Calculated properties

With CHGNet 0.3.0 (machine-learned potential), we obtain for Ni5Al3 (Cmmm) (+3% biaxial strain in the (010) plane) (remark: doubtful: it relaxed to a cell whose proportions differ from the given one's by over 8%) an energy relative to the unstrained structure of 10.85 meV per atom and a half-trace of the in-plane stress tensor (compression negative) of 4.609 GPa.
With vdW-DF-cx, we obtain for Ga$_{3}$PAs$_{2}$ (I$\bar{4}$m2) (+1.2% biaxial strain in the (001) plane) an energy relative to the unstrained structure of 2.364 meV per atom and a half-trace of the in-plane stress tensor (compression negative) of 1.324 GPa.
Calculations on Hg$_{3}$ZnS$_{2}$Te$_{2}$ (Pmm2) (+2.4% biaxial strain in the (001) plane) with PET-OMat-S+D3(BJ) (machine-learned potential) yield an energy relative to the unstrained structure of 3.774 meV per atom and a half-trace of the in-plane stress tensor (compression negative) of 0.868 GPa.
With DFT (PBEsol), we obtain for ordered Mg$_{0.5}$Cd$_{0.5}$S (P$\bar{4}$m2) (-1.2% biaxial strain in the (001) plane) an energy relative to the unstrained structure of 1.089 meV per atom and a half-trace of the in-plane stress tensor (compression negative) of -0.601 GPa.
With DFT (r2SCAN), we obtain for Sc$_{2}$AlN$_{3}$ (I4/mmm) (+1.5% uniaxial strain along [001]) an energy relative to the unstrained structure of 2.264 meV per atom and a stress along the uniaxial loading direction (positive for tension) of 4.666 GPa.
With DFT (PBEsol), we obtain for aluminium thiophosphate (I$\bar{4}$) (+1.5% biaxial strain in the (001) plane, other dimensions held) an energy relative to the unstrained structure of 0.738 meV per atom and a half-trace of the in-plane stress tensor (compression negative) of 0.656 GPa.
With rSCAN, we obtain for magnesium boronitride (P4/mmm) (+1.2% shear strain between [110] and [001]) an energy relative to the unstrained structure of 0.148 meV per atom and a shear stress of 0.368 GPa.
Calculations on GaAl$_{2}$NP$_{2}$ (P3m1) (+0.5% biaxial strain in the (0001) plane) with DFT (PBEsol) yield an energy relative to the unstrained structure of 0.517 meV per atom and a half-trace of the in-plane stress tensor (compression negative) of 1.029 GPa.
With vdW-DF-C09, we obtain for AlRhF$_{6}$ (R$\bar{3}$) (+3% uniaxial strain along [1-100], other dimensions held) an energy relative to the unstrained structure of 3.502 meV per atom and a stress along the uniaxial loading direction (positive for tension) of 3.489 GPa.
Calculations on ordered Si$_{0.5}$Sn$_{0.5}$ (Pmma) (+2.4% biaxial strain in the (001) plane) with DFT (PBEsol) yield an energy relative to the unstrained structure of 7.751 meV per atom and a half-trace of the in-plane stress tensor (compression negative) of 2.018 GPa.
Calculations on ordered Mg$_{0.6}$Zn$_{0.4}$O (I4/mmm) (+5.4% shear strain between [001] and [100]) with DFT (LDA) yield an energy relative to the unstrained structure of 10.54 meV per atom and a shear stress of 6.784 GPa.
With HSEsol+SOC, we obtain for InGa$_{3}$P$_{3}$Sb (P3m1) (+1.6% biaxial strain in the (11-20) plane, other dimensions held) an energy relative to the unstrained structure of 6.826 meV per atom and a half-trace of the in-plane stress tensor (compression negative) of 2.856 GPa.
With DFT (PBEsol), we obtain for lanthanum yttriate (P$\bar{3}$m1) (+2% uniaxial strain along [0001]) an energy relative to the unstrained structure of 1.807 meV per atom and a stress along the uniaxial loading direction (positive for tension) of 2.181 GPa.
With DFT (PBEsol), we obtain for Zn4Au4Y2CaSr (C2/m) ((001) plane strained biaxially by +1.2%) an energy relative to the unstrained structure of 1.786 meV per atom and a half-trace of the in-plane stress tensor (compression negative) of 1.160 GPa.
Calculations on Ta3ZrW2 (P4/mmm) (+1% uniaxial strain along [001]) with EAM (force field) yield an energy relative to the unstrained structure of 0.658 meV per atom and a stress along the uniaxial loading direction (positive for tension) of 1.190 GPa.
Calculations on Cd$_{2}$Hg$_{2}$SeS$_{2}$Te (Pm) (+2% uniaxial strain along [010], other dimensions held) with SevenNet-l3i5 (machine-learned potential) yield an energy relative to the unstrained structure of 2.220 meV per atom and a stress along the uniaxial loading direction (positive for tension) of 1.179 GPa.